DFT results

Cl2 Ge1 Sc2 (R-3m)
functional: rev-vdW-DF2
formation enthalpy: -1.67 eV/atom

Fe1 Ir3 Mn6 (Cmmm)
functional: r²SCAN
formation enthalpy: -0.32 eV/atom

Cs3 O4 Pa1 (C2)
functional: r²SCAN
formation enthalpy: -2.54 eV/atom

lithium periodate (I4_1/a)
functional: r²SCAN
formation enthalpy: -0.65 eV/atom

S1 Se1 Zr1 (P-3m1)
functional: r2SCAN+rVV10
formation enthalpy: -1.68 eV/atom

Ba1 Co2 S3 (Cmcm)
functional: r²SCAN
formation enthalpy: -1.09 eV/atom

LuCoGa5 (P4/mmm)
functional: GGA-PBEsol
formation enthalpy: -0.49 eV/atom

Au2BrCl (C2/m)
functional: r2SCAN+rVV10
formation enthalpy: -0.18 eV/atom